Calculated properties

Formula; Symmetry; System; Functional; Remark; Result
Ti-Ag-Al compound Ti3AgAl4; P2/m; W_Ti (next to 8 Al and 4 Ti), 8.33% W substitution; LDA; -; density of states within about 0.4 eV of the Fermi energy 0.705 states/eV per atom
Hf2TiCrN4; I-4m2; (100) surface, 10.9 Å film; r2SCAN; doubtful; "mean nearest-neighbour distance 2.125 angstrom; film thickness t from the outermost nuclear positions 8.968 angstrom; minimum interatomic distance 2.062 angstrom"